Simulation summary

Calculations on the (012) surface plane of Cr1 O7 P2 [P21, no. 4] with DFT-r2SCAN (remark: may be polar) yield a specific surface energy of 0.9 J/m².
With r2SCAN+rVV10, we obtain for the (101) surface of Zn3Te2Se [Cc] a specific surface energy of 0.5 J/m².
Calculations on the (201) surface plane of Ga1 La1 Ni1 [Pnma, no. 62] (no spin) with DFT-r2SCAN yield a specific surface energy of 1.1 J/m².
With DFT-r2SCAN, we obtain for the (151) surface plane of Fe1 Pd4 Pt5 [Cmmm, no. 65] a specific surface energy of 1.7 J/m².
Calculations on the (101) surface plane of Al1 B1 Cu2 Se4 [I-4, no. 82] with DFT-r2SCAN yield a specific surface energy of 0.4 J/m².
With DFT-r2SCAN, we obtain for the (101) surface of MnNiSi [Pnma] a specific surface energy of 1.9 J/m².
Calculations on the (131) surface plane of Ge6 La5 [Cmmm, no. 65] with DFT-r2SCAN yield a specific surface energy of 0.7 J/m².
With DFT-r2SCAN, we obtain for the (010) surface plane of Fe11 Mo1 Y1 [Imm2, no. 44] a specific surface energy of 2.3 J/m².
Calculations on the (310) surface plane of bct triiron boride with DFT-r2SCAN yield a specific surface energy of 2.6 J/m².
With DFT-r2SCAN, we obtain for the (221) surface plane of iridium monosilicide [Pm-3m, no. 221] (another cut) (remark: perhaps lowered by a distortion) a specific surface energy of 0.1 J/m².
With r2SCAN+rVV10, we obtain for the (111) surface plane of C16H12N2ClF [P-1, no. 2] a specific surface energy of 0.1 J/m².
With DFT-r2SCAN, we obtain for the (105) surface plane of Co7 Fe3 [P4/mmm, no. 123] a specific surface energy of 2.6 J/m².
With DFT-r2SCAN, we obtain for the (110) surface plane of As1 N1 Sr3 [Pm-3m, no. 221] a specific surface energy of 0.6 J/m².
Calculations on the (111) surface plane of Ni1 Ti2 [Fd-3m, no. 227] with DFT-r2SCAN yield a specific surface energy of 2.1 J/m².
Calculations on the (001) surface plane of Bi2 Hg1 Sn1 [Pmmn, no. 59] with r2SCAN+rVV10 yield a specific surface energy of 0.5 J/m².
Calculations on the (102) surface plane of bismuth copper oxysulfide [P4/nmm, no. 129] with DFT-r2SCAN yield a specific surface energy of 0.5 J/m².
Calculations on the (170) surface plane of B3 Fe1 Ta1 [Cmcm, no. 63] with DFT-r2SCAN yield a specific surface energy of 2.3 J/m².
With DFT-r2SCAN, we obtain for the (0001) surface plane of Nb3 Sn2 Ti3 [R32, no. 155] a specific surface energy of 1.9 J/m².
With DFT-r2SCAN, we obtain for the (211) surface plane of Al4 Co25 [I-43m, no. 217] a specific surface energy of 2.3 J/m².
With DFT-r2SCAN, we obtain for the (301) surface of Sr3SiO5 [I4/mcm] (remark: may be polar) a specific surface energy of 1.2 J/m².
Calculations on the (001) surface of LaPdPtGa2 [P4/nmm] with DFT-r2SCAN yield a specific surface energy of 1.2 J/m².
Calculations on the (111) surface plane of Au7 Na1 Rb2 [Cmmm, no. 65] with DFT-r2SCAN yield a specific surface energy of 0.5 J/m².
With r2SCAN+rVV10, we obtain for the (001) surface of MgZnS2 [P-4m2] a specific surface energy of 0.8 J/m².
With r2SCAN+rVV10, we obtain for the (001) surface of Hg3CdS4 [I-42m] a specific surface energy of 0.3 J/m².
With DFT-r2SCAN, we obtain for the (112) surface plane of Fe3 Ga2 Mn3 [Pmmm, no. 47] a specific surface energy of 1.7 J/m².
With DFT-r2SCAN, we obtain for the (110) surface of LiMn2O4 [I41/amd] a specific surface energy of 0.6 J/m².
Calculations on the (210) surface plane of wurtzite-derived cadmium germanium nitride with r2SCAN+rVV10 yield a specific surface energy of 1.8 J/m².
With DFT-r2SCAN, we obtain for the (20-21) surface plane of Al1 Co1 Fe4 [P3m1, no. 156] a specific surface energy of 2.6 J/m².
Calculations on the (112) surface plane of In1 Pt7 Si2 [I4/mmm, no. 139] with DFT-r2SCAN yield a specific surface energy of 1.7 J/m².
Calculations on the (20-21) surface of Sr(OH)Cl [P63mc] with DFT-r2SCAN yield a specific surface energy of 0.5 J/m².
With DFT-r2SCAN, we obtain for the (01-18) surface plane of N2 Y3 [R-3m, no. 166] a specific surface energy of 1.1 J/m².
Calculations on the (010) surface plane of Al1 Nb1 Ni1 [Amm2, no. 38] with DFT-r2SCAN yield a specific surface energy of 2.4 J/m².